Crystal & Symmetry & System & Method & Remark & Result \\
\hline
bare (110)-oriented RuAl surface & - & ordered monolayer of the sulfonic acid C8H18O3S (R-SO3H → RSO3* + ½ H2, R = octyl) & optB88-vdW on rev-vdW-DF2 geometries & not checked against measurements; r2SCAN+rVV10's magnetism here may be an artefact; a small difference, which magnifies errors & differential reaction energy per molecule from 3.19 to 3.99 molecules/nm² (negative = favorable) -3.0 eV \\
reaction HfCpCl2* → HfCl2* + (Cp)* on Hf/N-terminated HfN(100) & - & - & rev-vdW-DF2 & this method puts whole depositions too far uphill & reaction energy with each species adsorbed separately 0.35 eV \\
gas-phase dissociation InMe(NHtBu) → In(NHtBu) + CH3 & - & - & CCSD(T)//ωB97X-D3(BJ) & not checked against measurements & D_0 0.74 eV \\
initially clean NbN(100) after O-for-N substitution at 7.7 nm⁻² & - & surface unit cell of 0.78 nm² & r2SCAN+rVV10 & a rebuilt layer, which a real surface needn't reach & mean net atomic charge (Bader) before modification, surface Nb that gains 1 added O neighbors 1.68 e; average Bader charge on surface Nb atoms with 1 added O, after surface modification 1.51 e; mean d(Nb–N) of intact back bonds, pre-modification, surface Nb receiving 1 added O 2.218 Å; d$_{bb}$(Nb–N), mean over intact back bonds, after modification, surface Nb bonded to 1 added O 2.210 Å \\
hydroxylated wurtzite ZnO(0001), with 5.6 bridging OH per nm² & - & surface Zn atom (bonded to 4 O, and to O of the adsorbate; 1.1 Å below the adsorbate-free surface's top heavy atom; one of 2 alike) beside the adsorbed product of the step OH* + EtOH → OEt* + H2O, coverage 0.92 per nm² & PBEsol ΔSCF on r2SCAN+rVV10 geometries & the slab has an unscreened polarization field; the slab's own field lowers the top's lines by roughly 0.2 eV against the substrate's; the product may have lower forms & ΔBE(Zn 2p3/2) vs. the substrate peak 0.30 eV \\
La$_2$O$_3$(0001) (hexagonal, hydroxylated, 10.0 OH/nm²) & - & band of the bend of OH bonded to three La (the lower in wavenumber of 2 such; one mode per cell) at the reacting site before the step O-H* + SiMe3(NMe2) → O-SiMe3* + HNMe2, 1.2 nm² supercell & DFT (PBEsol) & not checked against measurements; one of several forms of this termination & integrated IR absorption intensity per cell, polarised along the surface normal 0.1 km/mol \\
Ru(0001)-(2×2) with 0.25 ML of O in hcp sites & - & S atom (bonded to 3 Ru of the surface) of adsorbed atomic S, adsorbed at an areal density of 0.99/nm² & RPBE ΔSCF on r2SCAN+rVV10 geometries & not checked against measurements & S 2p3/2 BE shift from S with 2 bonded H neighbors in H$_2$S vapor (WF of the adsorbate-free surface added) -3.64 eV \\
amorphous gallium-zinc oxide (1:2 Ga:Zn) & - & O atom (bonded to 2 Ga and 2 Zn; 3.82 Å from the defect) at an O vacancy holding one H (charge -1; as H on metal; the missing O was bonded to 4 Zn; nearest metals Zn at 1.7 Å, Zn at 2.0 Å, Zn at 2.3 Å, Zn at 2.7 Å and Zn at 3.3 Å) & LAK on r2SCAN geometries & such values missed their lab check; a learned potential made the glass; it may ionize in a larger cell; metals trap two of the electrons, and in HSE06 such forms are almost never as stable as charge +1; includes a lasting rearrangement of the glass & ¹⁷O quadrupole coupling constant (C_Q) 2.81 MHz \\
cadmium telluride (CdTe) & - & phosphorus atom occupying a cadmium lattice site & HSE06 hybrid DFT & spin-orbit coupling matters here, and is left out & ε(1+/0) − E$_v$ 1.16 eV; E$_c$ − ε(1+/0) 0.42 eV \\
Te-doped GaP (F-43m, 6.25% of P sites substituted, 1.5×10²¹ cm⁻³) & - & without spin-orbit coupling, periodic arrangement of neutral dopant atoms, undoped bulk r2SCAN cell dimensions & LAK on r2SCAN geometries & the same calculation in HSE06 missed its lab check & theoretical bandgap shift of the undoped host with the same number of added electrons and a uniform compensating background -0.001 eV \\
reaction of Si(NHSiH$_3$)(NH$_2$)$_2$-NHSiH$_3$ (cluster model of silicon nitride) with HO$_2$⁻ in water that cleaves the Si-N bond of the cluster while leaving the O-O bond of HO$_2$⁻ intact & - & associative pathway, 3 additional explicit waters, etchant concentration 1 mol/L & r2SCAN-D4/SMD//B3LYP-D4 & this method missed its lab check; in ωB97M-V/SMD it lies below a neighboring minimum, so is no barrier from that side & ΔG‡(TS1) vs. separated reactants (Si–O formation, 25 °C) 34.9 kJ mol⁻¹ \\
m-hafnium oxide & - & complex of a zirconium atom occupying a hafnium lattice site and a sulfur atom occupying an oxygen lattice site, charge -1, spin 1/2, on the O site with 3 Hf at a mean 2.08 Å, about C1 symmetry, nucleus: O with 3 Hf at 2.13 to 2.25 Å and 1 Zr at 2.18 Å, 2.18 Å from the atom with the most spin & PBEsol on HSE06 geometries & - & isotropic hyperfine parameter a for ¹⁷O 2.12 MHz; anisotropic ¹⁷O hyperfine coupling constant b (A∥ = a + 2b) -5.54 MHz; eQV_zz/h at the ¹⁷O nucleus -0.43 MHz; N↑ − N↓ in the atom's Voronoi cell 0.066 electrons \\
polar orthorhombic (Pca21) HfO2 with Gd on 12.5% of the cation sites and compensating vacancies on 3.12% of the O sites & - & clamped to the polar phase's (001) plane at -2% biaxial strain, in its own lowest orientation, one quasi-random Hf28Gd4O62 cell & HSE06 on r2SCAN+rVV10 geometries & not checked against measurements; 4f levels left out & theoretical band gap (counting any defect levels) 5.40 eV \\
H-covered Ge(111) with one adatom bound to each topmost Ge & - & etch step (*Ge)SiHF2 → *GeH + SiF2(g) (SiF2 leaving), 1.25 nm² supercell & r2SCAN+rVV10 & this method missed its lab check on barriers & activation energy 2.42 eV \\
decomposition of surface-bound CH$_3$N(CH)CH$_2$ to surface-bound CH$_3$N(CH)CH and hydrogen adatom on Pt(111) & - & - & rev-vdW-DF2 & - & C-H separation at the saddle point for the dissociating bond 1.47 Å; absolute value of the transition-state imaginary frequency, frozen slab 973 cm-1; net Bader charge of the adsorbate at the transition state 0.14 e; zero-point vibrational energy correction to the forward reaction barrier -0.19 eV \\
interstitially incorporated Mo in amorphous GeSe & - & E$_F$ = (E$_{VBM}$ + E$_{CBM}$)/2 & PBEsol on r2SCAN geometries & not checked against measurements; a learned potential made the glass; no lower charge was tried & lowest-energy charge state 1 e \\
amorphous In-Ga-Zn-O (In:Ga:Zn = 5:1:3) & - & O atom (bonded to 1 In and 3 Zn; to 1 In and 2 Zn without the defect; 2.21 Å from the defect) at an O vacancy (charge +2; the missing O was bonded to 2 In and 2 Zn; nearest metals In at 2.1 Å, Zn at 2.4 Å, In at 2.5 Å, Zn at 2.7 Å and Zn at 2.9 Å) & HSE06 on r2SCAN geometries & such values missed their lab check; a learned potential made the glass; includes a lasting rearrangement of the glass & ¹⁷O quadrupole coupling constant (C_Q) -1.57 MHz \\
zinc-blende SiGe & F$\bar{4}$3m & nickel atom occupying a silicon lattice site, an ordered alloy, charge -2, spin 1, about C3v symmetry, nucleus: Si with 4 Ge at 2.40 Å, 7.84 Å from the atom with the most spin, mean of 6 alike & HSE06 hybrid DFT & - & N↑ − N↓ in the atom's Voronoi cell 0.009 electrons; atomic s spin population ρ$_s$ (PAW sphere) 0.001 electrons; site-projected net spin of p character (PAW sphere) 0.003 electrons \\
MoCl$_4$ + Cl$_2$ → MoCl$_6$ (gas phase, oxidative addition) & - & - & ωB97X-D3(BJ) & - & chlorine–chlorine distance for the ruptured bond in the reaction product 3.20 Å; MBO of the cleaved Cl–Cl bond in the product 0.00; length of the newly formed Mo–Cl bond in the product 2.26 Å; product Mayer bond order for the newly created Mo–Cl bond 1.18; charge on the molybdenum centre in the product by Hirshfeld partitioning 0.73 e \\
amorphous In-Ga-Zn oxide (In:Ga:Zn = 1:1:4) & - & O atom (bonded to 4 Zn; 3.11 Å from the defect) at interstitial H (charge -1; as a hydroxyl; nearest metals Zn at 2.3 Å, Zn at 2.5 Å, Zn at 2.5 Å, Zn at 2.6 Å and Zn at 2.9 Å) & HSE06 on r2SCAN geometries & such values missed their lab check; a learned potential made the glass; metals trap two of the electrons, and in HSE06 such forms are almost never as stable as charge +1; includes a lasting rearrangement of the glass & ¹⁷O quadrupole coupling constant (C_Q) -1.98 MHz \\
α-alumina & - & bismuth atom occupying an aluminum lattice site, total magnetization (μB): 0 for q = +2, 1 for q = +1 & r2SCAN meta-GGA & - & mass-weighted lattice relaxation ΔQ between the +2 and +1 charge states 2.56 amu^½ Å; max. atomic displacement, +2/+1 0.14 Å \\
clean Ti(0001) & - & C atom (in C5HF4O2; bonded to 2 C and O) of reacted hexafluoroacetylacetone (enol) (split into C5HF4O2 (on Ti), 2 × F (on Ti) and H (on Ti)), adsorbed at an areal density of 0.84/nm² & r2SCAN+rVV10 & other products may be lower & length of the shortest carbon–carbon bond 1.33 Å; d$_{max}$(C–C) 1.48 Å; r(C-O) 1.38 Å; z coordinate relative to the highest non-hydrogen atom of the slab without adsorbate 2.4 Å \\
3C-SiC (F-43m) with Se on 6.25% of the C sites (3.0×10²¹ cm⁻³) & - & periodic array of neutral dopants, at the undoped r2SCAN lattice, no spin-orbit coupling & r2SCAN meta-GGA & not checked against measurements & free-electron density normalized to the dopant density (n/N$_{dop}$) 2 \\
Sn adatom on Mg(0001) & - & - & DFT (PBEsol) & the same calculation in r2SCAN+rVV10 missed its lab check on barriers & hopping diffusion barrier E$_{hop}$ along the lowest-barrier direction 0.058 eV \\